DFT results

perovskite-type Rh3DyB was studied in PBEsol, where its formation energy equals -0.80 eV/atom.
Within r2SCAN+rVV10, Pb2La5Sb in Pbam is found to have a formation energy of -0.86 eV/atom.
Rh2CdO4 in Fd-3m was studied in r2SCAN+rVV10, where its formation energy equals -1.08 eV/atom.
HgTeSe2 in P2_1/c was studied in r2SCAN+rVV10, where its formation energy equals -0.08 eV/atom.
Within r2SCAN+rVV10, Sn3AuSe2 in P-3m1 is found to have a formation energy of -0.29 eV/atom.
Zn4CsAs3 in P4/mmm was studied in r2SCAN, where its formation energy equals -0.41 eV/atom.
Within r2SCANh, InBiS2 in P2_1/m is found to have a formation energy of -0.56 eV/atom.
Within r2SCAN+rVV10, Hg2CsBr5 in P2_1/m is found to have a formation energy of -0.95 eV/atom.
ZrSnF6 in P2/c was studied in r2SCAN, where its formation energy equals -3.43 eV/atom.
Sn2Sb2Se5 in P-3m1 was studied in r2SCAN+rVV10, where its formation energy equals -0.34 eV/atom. Measurements on Sn2Sb2Se5 (phase not stated) find a formation enthalpy of -338.6 kJ/mol (298 K, EMF).
Within HSE06, TiCdBi2O6 in R3 is found to have a formation energy of -1.72 eV/atom.
Within r2SCAN, RhSr2 in Fm-3m is found to have a formation energy of -0.11 eV/atom.
Within r2SCAN, SrGaSn in P63/mmc is found to have a formation energy of -0.64 eV/atom.
AgSc3 in Imma was studied in r2SCAN, where its formation energy equals -0.13 eV/atom.
Pd2P2O7 in C2/c was studied in r2SCAN, where its formation energy equals -1.64 eV/atom.
Within r2SCAN+rVV10, TiSrSi2O7 in Cmcm is found to have a formation energy of -3.27 eV/atom.
Within r2SCAN, CuAu-ordered GaCuS2 is found to have a formation energy of -0.70 eV/atom.
Mg2Si2AsP3 in C2 was studied in HSE06, where its formation energy equals -0.47 eV/atom.
Within r2SCAN, Bi3GaPd12 in P4/mmm is found to have a formation energy of -0.29 eV/atom.
Ni9Mn2Nb in P4/mmm was studied in r2SCAN, where its formation energy equals -0.19 eV/atom.
Zr6CO2 in P-31m was studied in r2SCAN+rVV10, where its formation energy equals -1.55 eV/atom.
Within r2SCAN, La3AsS3 in P2_13 is found to have a formation energy of -2.32 eV/atom.
Within HSE06, tetragonal HgO is found to have a formation energy of -0.06 eV/atom. As measured, HgO (Pnma) has a formation enthalpy of -90.7 kJ/mol, or -0.47 eV/atom (298.15 K, red form).
Within HSE06, Ga2Ba3N4 in Pnna is found to have a formation energy of -0.56 eV/atom.